Computed values

compound, symmetry, case, theory, remark, result
CuFe5Se8, F-43m, -, AM05, doubtful, D(E) averaged from about 0.4 eV below to about 0.4 eV above E_F 0.755 states/eV per atom; spin polarization around the Fermi energy -31.04 %; largest atomic spin magnetic moment 0.985 μB
MnCo2Pt8, C2/m, "-3% (100) biaxial strain, out-of-plane dimension fixed", PBEsol, -, D(E) averaged from about 0.4 eV below to about 0.4 eV above E_F 1.106 states/eV per atom; spin polarization around the Fermi energy -10.90 %; largest atomic spin magnetic moment 3.317 μB; E_strain 50.40 meV/atom; avg. in-plane stress (+ = tension) -20.48 GPa
NbMoSiC3, P3m1, "P3m1 ordering, 36% unlike pairs", PBEsol, doubtful: a label or description may not fit the structure that was computed, D(E) averaged from about 0.4 eV below to about 0.4 eV above E_F 0.482 states/eV per atom; energy per atom referenced to the P3m1-ordered phase with 14% unlike pairs 4.657 meV/atom
La4ZnCd2HgSi4, C2, -, HSE06, -, D(E) averaged from about 0.4 eV below to about 0.4 eV above E_F 0.456 states/eV per atom
V10NbW, P2/m, -, HSEsol, -, D(E) averaged from about 0.4 eV below to about 0.4 eV above E_F 1.138 states/eV per atom
Hf4TiSe8Te2, P3m1, -, r2SCAN+rVV10, -, D(E) averaged from about 0.4 eV below to about 0.4 eV above E_F 0.245 states/eV per atom
La4GeAsSe2, P2/m, -, r2SCAN, -, D(E) averaged from about 0.4 eV below to about 0.4 eV above E_F 0.307 states/eV per atom
MgTi2O4, Cmcm, (001)-plane biaxial strain: +3%, LDA, -, D(E) averaged from about 0.4 eV below to about 0.4 eV above E_F 0.468 states/eV per atom